{"formula": "Cs₂SiAsP", "sg": "Ima2", "xc": "PBEsol+D3", "remark": "doubtful: it includes the strain energy of another functional's geometry", "E_form [eV per atom]": -0.63}
{"formula": "TiAu₄", "sg": "Pnma", "case": "+1.5% biaxial strain in the (001) plane", "xc": "MACE-MPA-0 (machine-learned potential)", "mean atomic volume [Å^3/atom]": 17.7}
{"formula": "ScZr₃Cu₄", "sg": "I4/mmm", "case": "I4/mmm order with 42% unlike pairs", "xc": "GAM", "electronic DOS in a window of about ±0.4 eV centered on the Fermi energy [states/eV per atom]": 1.167}
{"formula": "C₅FeSe₅", "sg": "C2/c", "xc": "DFT-LDA", "mean atomic volume [Å^3/atom]": 22.0}
{"formula": "Co₃Pd₂Ni₃", "sg": "P3m1", "xc": "DFT (PBEsol)", "computed energy band gap [eV]": 0.00}
{"formula": "Ta₂NbSe₄", "sg": "Pm", "case": "on the lattice of Ta2NbTe4", "xc": "DFT (PBEsol)", "electronic DOS in a window of about ±0.4 eV centered on the Fermi energy [states/eV per atom]": 0.524}
{"formula": "Be₂BO₃H", "sg": "R3̄c", "case": "-3% biaxial strain in the (0001) plane", "xc": "HSE06 hybrid DFT", "unit-cell parameter a [Å]": 4.302, "unit-cell parameter c [Å]": 24.07, "crystal density [g/cm3]": 2.010, "average nearest-neighbour interatomic distance [Å]": 1.396, "minimum first-shell coordination distance d_min of Be [Å]": 1.456, "distance from beryllium to the furthest atom in its first coordination sphere [Å]": 1.577}
{"formula": "Ca2PdIrIn", "sg": "Pmmm", "xc": "r2SCAN meta-GGA", "energy per atom referenced to the Pmmn-ordered phase with 0% unlike pairs [meV atom⁻¹]": -3.202}